First-principles data

1. Ir (fcc) sigma-9 (221)[1$\bar{1}$0] symmetric tilt boundary containing Cl, solute at the most compressed Ir site of the GB, 1 atom per 0.89 nm²: r2SCAN meta-GGA (remark: this method missed its lab check) segregation energy relative to a substitutional site in bulk Ir (negative = favorable segregation) -0.30 eV
2. F at the Ir(111)/TiN(111) coincidence interface with Ti-terminated TiN, ground-state interstitial site, one solute per 1.02 nm² of interface, 16:13 surface-cell match, rotation angle 13.9°, TiN under 0.8% and 0.8% in-plane strain: r2SCAN meta-GGA (remark: not checked against measurements; an idealized interface, with no sites tried inside the TiN) segregation energy relative to a substitutional site in bulk Ir (negative = favorable segregation) -3.01 eV
3. interfacial Mn in the Ir(111)/SiO$_2$(0001) coincidence interface (crystalline SiO$_2$, α-quartz structure, O-terminated), solute on the most open Ir site, one per 0.83 nm², 13:4 cell match, 13.9° rotation, SiO$_2$ strain -0.4% and -0.4%: r2SCAN meta-GGA (remark: not checked against measurements; an idealized interface, with no sites tried inside the SiO2; the partner has distorted; a lower, rearranged form isn't counted) segregation energy relative to a substitutional site in bulk Ir (negative = favorable segregation) -0.75 eV